DFT results

With MS0, we obtain for a neutral Cs interstitial in CsFeMo2O8 [P-3] (36-atom cell) (remark: not the ground state) a net spin moment of the cell of 14 μB and a largest spin moment on one atom of 4.021 μB.
Calculations on Cr replacing vanadium (Cr_V) in scheelite ScVO4 (substitution level 1/4) with r2SCAN yield a net spin moment of the cell of 1 μB and a largest spin moment on one atom of 0.840 μB.